DFT results

1. monoclinic BaSiP2O8 (C2/m), Mo_Si, 1 of 4 replaced: DD-r²SCANH (remark: doubtful) calculated widest DOS gap near the Fermi level EF 4.489 eV
2. orthorhombic Sr2ZnSb2 (Cmc2_1): HSE06 calculated minimum direct band gap 1.077 eV
3. monoclinic In4Al3Sb7 (Cm), Sn_Sb (site 5 of 7), 1 of 21 replaced: r²SCAN (remark: doubtful) substitution energy E_sub 0.94 eV
4. chalcopyrite CdSiAs2 (I-42d), N_As, 1 of 16 replaced: r²SCAN+D4 substitution energy E_sub 0.06 eV
5. tetragonal CaGa3Al (I4mm), Ge_Al, 1 of 9 replaced: r²SCAN substitution energy E_sub 0.18 eV
6. enargite Cu3AsS4, Ti_As, 1 of 4 replaced: r²SCAN substitution energy E_sub -3.75 eV
7. theta-TaN (P-6m2), Ni substituting for Ta, 1 in 18: r²SCAN average DOS within approximately ±0.4 eV of the Fermi level 0.130 states/eV per atom
8. Zr4CoPt (P4/mcc), (101) surface, 8.3 Å film: MVS workfunction 3.55 eV